Simulation summary

Within EAM (force field), AgCu$_3$Pt$_2$ [Amm2] is found to have a lowest optical-branch frequency at the BZ center (negative for an imaginary mode) of 101.2 1/cm.

S$_4$SnZr [P2/m] was studied in LAK (remark: doubtful: it includes the strain energy of another functional's geometry), where its ΔH$_f$ equals -1.11 eV atom⁻¹.